## TaF₅ adsorbed on the Ir(111)(2×2)-O surface with O in fcc hollows at 1/4 ML, coverage 0.98 per nm², intact
rev-vdW-DF2 results
remark: a bond of the surface opens
closest bonding distance of adsorbate Ta to surface O: 1.89 Å